First-principles data

perovskite-type DyRh₃B | r²SCAN | plasma frequency: 3.62 eV | RMS Fermi velocity: 3.45 ×10⁵ m/s | ρ0 × λ: 14.8 ×10⁻¹⁶ Ω m² | charge-current spin polarization Pj: -29 %
monoclinic TiNb (space group P2₁/m) | r²SCAN | plasma frequency: 3.01 eV | RMS Fermi velocity: 2.27 ×10⁵ m/s | ρ0 × λ: 13.7 ×10⁻¹⁶ Ω m² | smallest principal plasma frequency: 2.54 eV | max. plasma freq.: 3.37 eV | best-axis ρλ: 11.6 ×10⁻¹⁶ Ω m²